Simulation summary

formula  symmetry  case  method  result
AuInTe2  No. 187  2 GPa  DFT (LDA)  density of electronic states g(E) within roughly 0.4 eV on either side of the Fermi level 0.455 states/eV per atom
Ta3As5  No. 47  4 GPa  DFT-PBE  density of electronic states g(E) within roughly 0.2 eV on either side of the Fermi level 0.539 states/eV per atom